At the PET-OMat-S (machine-learned potential) level, a neutral N-on-C antisite defect (N$_{C}$) in Hf$_{2}$Ti$_{3}$CN$_{4}$ in No. 160 (40-atom supercell, elemental reference states) shows a formation energy E$_{f}$ of -1.7 eV.